{"compound": "SiO2/Si(001) (model 3)", "system": "Si atom (bonded to 3 Si at 2.37 to 2.42 Å; 1.9 Å from the defect's centre; 3.9 Å into the Si from the interface) at a Si vacancy (charge +1; spin moment 1 μB; 4.8 Å into the Si from the interface) in a stack", "method": "HSE06 ΔSCF", "remark": "atoms' shifts narrowly missed their lab check; one small model of the interface; the mean of any spin-split line; the frozen core made Si's shifts 12% too large in test molecules", "core-level Si 2p binding-energy shift (relative to the same atom without the defect) [eV]": 0.81}